DFT results

Within rev-vdW-DF2, Zr4NiPd3Bi4 [Fmm2] is found to have a mean atomic volume of 24 Å^3/atom. A neutral Si vacancy in BaAuIn2Si [I4mm] (25-atom cell, from the pure elements) was studied in SOGGA (remark: doubtful: it includes the strain energy of another functional's geometry), where its E_form equals 1.4 eV. A calcium atom occupying a magnesium lattice site (Ca_Mg) (site 1 of 5) in Mg12PdIn3 [P4/mmm, No. 123] (8.33% Ca doping) was studied in HSE06, where its average DOS within approximately ±0.4 eV of the Fermi level equals 0.350 states/eV per atom. Ti2NbTaCo4Si4 [Pmm2, No. 25] was studied in PET-OMat-S (machine-learned potential), where its Hill-averaged shear modulus GH equals 53.57 GPa, its Hill Young's modulus EH equals 145.7 GPa, its highest zone-center phonon frequency of the computed cell equals 433.4 cm⁻¹, its VRH Poisson's ratio equals 0.359, its longitudinal sound speed in the polycrystalline material equals 5.740 km/s and its polycrystalline shear wave velocity equals 2.688 km/s.